DFT results

| compound | symmetry | functional | remark | result | expt. |
|---|---|---|---|---|---|
| lanthanum iron oxyarsenide | P4/nmm, no. 129 | DFT-r2SCAN | - | largest atom-resolved magnetic moment 2.91 Bohr magnetons; spontaneous magnetization 0.00 T; energy of the lowest non-ferromagnetic order relative to the ferromagnetic state -332 meV per magnetic atom | ordered moment = 0.6 μB (for Fe, neutron powder diffraction) |
| Ca26MnF54 | Fm-3m | DFT-r2SCAN | the magnetic order is undecided | largest atom-resolved magnetic moment 4.43 Bohr magnetons; spontaneous magnetization 0.05 T | - |